DFT results

r2SCAN gives O substituting for N (next to 1 Ge and 2 Sn) in Sn3Ge3N8 (P-6) (1 in 16) a length of lattice vector a of 8.494 Å, a c of 3.249 Å, a doped-site bond distance d_avg, averaged over the 3 nearest neighbours of 2.012 Å and a relative change in volume per atom of 1.327 %.

PBE predicts that Zr2TiSiO8 (I-4m2) has a length of lattice vector a of 6.769 Å and a c of 6.225 Å.